Calculations on Cs2IrTe3O12 (C2/m) with DFT (r2SCAN) yield a total magnetic moment per atom of 0.06 μB per atom.
With DFT (r2SCAN), we obtain for KIrV₂O₈ (C2/m) a total magnetic moment per atom of 0.17 μB per atom.
With DFT (r2SCAN), we obtain for SrLa2Rh (P63/mmc) a total magnetic moment per atom of 0.14 μB per atom.
With DFT (r2SCAN), we obtain for BaLaMn₂S₅ (P4/mmm) a total magnetic moment per atom of 0.00 μB per atom.